First-principles data

Task: estimate the rev-vdW-DF2 result for a slab cut parallel to the (110) plane of SnPd2Ti (thickness ~9 Å, Pt replacing the outermost Pd atoms).
Answer: density of electronic states g(E) within roughly 0.2 eV on either side of the Fermi level 0.776 states/eV per atom

Task: estimate the HSE06 hybrid DFT result for In3GaMg2O8 (R3m).
Answer: median optical transition energy 10.91 eV

Task: estimate the HISS result for a neutral missing gold atom (next to 8 Au, 1 Ba and 5 Pd) in Au7Pd5Ba (C2) (26-atom supercell).
Answer: density of electronic states g(E) within roughly 0.4 eV on either side of the Fermi level 0.285 states/eV per atom

Task: estimate the r2SCAN+D3(BJ)+SOC result for Bi2Ti3HfP2 (P3m1).
Answer: density of electronic states g(E) within roughly 0.2 eV on either side of the Fermi level 0.350 states/eV per atom

Task: estimate the vdW-DF result for Br substituting for O in LiNbO2 (P63/mmc) (1 in 16) (remark: doubtful: it includes the strain energy of another functional's geometry).
Answer: substitution energy E_sub 5.8 eV

Task: estimate the BEEF-vdW result for the (001) face of Ga2PtCa (Cmcm) (slab thickness = 10.4 Å).
Answer: E_vac − EF 4.2 eV

Task: estimate the DFT (PBEsol) result for BiSnAu2 (P-6m2) (remark: doubtful).
Answer: average Fermi velocity 8.000 10⁵ m/s

Task: estimate the HSE12 result for the (001) face of Ni2Ir (I4/mmm) (slab thickness = 5.1 Å).
Answer: computed band gap 0.0 eV